Simulation summary

Calculations on Hf(NEtMe)4 adsorbed on α-quartz SiO2(0001) with 9.7 geminal silanols per nm² (coverage 0.70 per nm², reacted: HfC12H33N4 (with H from the surface, on O), 1 C-H bond opened and 1 N-H bond formed) with rev-vdW-DF2//r2SCAN+rVV10 (remark: the same calculation in r2SCAN+rVV10 missed its lab check; other products may be lower) yield a reactive adsorption energy from the gas (negative if exothermic) of -1.72 eV.